First-principles data

β-GaS (P63/mmc) by evGW0@r2SCAN → computed bandgap 2.7 eV [experiment: band gap = 2.5 eV]